* monoclinic MgSnP₂ [P2₁/c]: r2SCAN enthalpy of formation -0.31 eV/atom
* ScPtAs [F-43m]: r²SCAN+rVV10 modulus of rigidity (G) 52 GPa, Young's modulus of elasticity 137 GPa
* monoclinic TiCu₃P₂ [P2₁/m]: r²SCAN+rVV10 theoretical density 6.28 g/cc, energy above the lowest-energy combination of other phases 93 meV per atom, E_coh 4.48 eV/atom, density of states at the Fermi level 0.38 per eV per atom
* triclinic Cu₂GeO₅ [P-1]: r2SCAN volume 10.3 Å³ per atom
* rhombohedral LaCrO₃(01-18) surface: r²SCAN+U E_surf 1.82 J/m^2
* orthorhombic Ca₃RhBi₃ [Pnma]: r2SCAN volume 30.0 Å³ per atom
* rhombohedral Ca₄MgCdNiS₇ [R3m]: r2SCAN computed energy gap 1.38 eV
* orthorhombic Au₄ZrO₄ [Immm]: PET-MAD, harmonic, on a structure that the potential relaxed and DFT didn't frequency of the softest zone-centre optic mode with a machine-learning interatomic potential (negative when imaginary) 56 cm⁻¹, ω_max(Γ) (MLIP, no LO-TO splitting) 678 cm⁻¹, lowest vibrational wavenumber among modes that double the unit cell (machine-learned force field, negative when imaginary) -26 cm⁻¹, largest imaginary phonon frequency from a machine-learning potential (given as negative, 0 if none) -26 cm⁻¹, maximum phonon frequency (machine-learning potential) 701 cm⁻¹
* La2Ni2O5 [C2/c]: r²SCAN+U theoretical density 6.89 g/cc, energy above the lowest-energy combination of other phases 92 meV per atom
* triclinic AgCo₂InTe₆ [P1]: r²SCAN+rVV10 (remark: the magnetic order is undecided) net spin moment 0.15 μ_B/atom
* MgCN2 [Pnnm]: r²SCAN+rVV10 modulus of rigidity (G) 61 GPa, Young's modulus of elasticity 152 GPa
* monoclinic V₂SiO₆ [C2]: r²SCAN+U net spin moment 0.00 μ_B/atom
* YAuRu2O6 [Cm]: r2SCAN net spin moment 0.09 μ_B/atom
* CaRuInGe2 [P21/m]: r2SCAN enthalpy of formation -0.42 eV/atom
* orthorhombic Li₂AgVO₄(230) surface [Pmn2₁]: r2SCAN E_surf 0.50 J/m^2
* monoclinic Cs₆GaSb₃ [P2₁/m]: r²SCAN+rVV10 enthalpy of formation -0.63 eV/atom
* rhombohedral MoBr₃ [R-3c]: r²SCAN+U+rVV10 bulk modulus B0 40 GPa
* orthorhombic Ca₂Cu₃Mn₃Tc₈O₂₄ [Pmmm]: r²SCAN+U, by a search for non-collinear orders net magnetic moment (non-collinear calculation) 1.18 μB per formula unit
* hexagonal CuFeRh₂O₅ [P6₃/mmc]: r²SCAN+U (remark: the magnetic order is undecided) highest magnetic moment on any atom 3.67 μ_B, magnetisation μ0M 0.00 T
* Sr3MnO5 [P4/mmm]: r²SCAN+U volume 13.9 Å³ per atom
* tetragonal Zr(CO₃)₂ [P4₂/nmc]: r²SCAN+rVV10 enthalpy of formation -2.08 eV/atom
* triclinic CuCdNb₄Br₄F₂₄(01-1) surface [P-1]: r²SCAN+rVV10 E_surf 0.16 J/m^2
* tetragonal Be₂TeSe [I-42d]: r²SCAN+rVV10 enthalpy of formation -0.68 eV/atom
* monoclinic Co₂GaTaS₆ [P2₁/m]: r²SCAN+rVV10 enthalpy of formation -0.76 eV/atom
* orthorhombic V₂PdAu₂ [Immm]: r2SCAN enthalpy of formation -0.17 eV/atom
* monoclinic Sc₂Fe₃Si₃ [C2/m], no spin: r2SCAN theoretical density 5.10 g/cc, E_coh 4.92 eV/atom, density of states at the Fermi level 0.634 per eV per atom
* tetragonal Co₃Ga [P4/mmm]: r2SCAN net spin moment 1.23 μ_B/atom
* monoclinic Cu(SO₂)₄(AsF₆)₂ [P2₁/c]: r²SCAN+rVV10 (remark: the magnetic order is undecided) highest magnetic moment on any atom 0.71 μ_B, magnetisation μ0M 0.03 T, magnetic energy difference ΔE = E_other − EFM (lowest-energy other order) 0.0 meV per magnetic atom
* kullerudite (NiSe₂), double counting: fixed, bands: r2scan, kelvin: 600: r²SCAN+DMFT at 600 K with a fixed double counting, paramagnetic computed paramagnetic-phase band gap from dynamical mean-field theory 0.0 eV, DMFT long-time local moment along one axis in the paramagnetic state, maximum over sites 0.43 μ_B, largest single-axis instantaneous local moment from dynamical mean-field theory 1.12 μ_B
* tetragonal MgZnTe₂ [I-42d]: HSE06 computed minimum direct energy gap 2.72 eV
* monoclinic Ga₈C [C2/c]: r2SCAN volume 19.0 Å³ per atom
* tetragonal Ba₃Sc₂V₂P₂O₅ [I4/mmm]: r2SCAN bulk modulus B0 92 GPa